Calculated properties

Q: What does DFT (LDA) give for trigonal Cd12S9TeSe2 in P31m (remark: doubtful: it includes the strain energy of another functional's geometry)?
A: The energy of formation is -0.60 eV/atom.

Task: estimate the PBE+D3 result for tetragonal SnGeO4 in I41md.
Answer: computed smallest direct gap 0.584 eV

Task: estimate the HSE06@PBE result for tetragonal aluminium thiophosphate (AlPS4) in I-4.
Answer: computed widest gap near the Fermi level 3.513 eV and computed gap between filled and empty levels 3.513 eV

Q: What does RPBE give for a thin film exposing the (100) face of Fe2Co5 (about 8 Å thick ({310} on the underlying cubic axes), with Ru for the outermost Fe)?
A: The work function is 4.02 eV.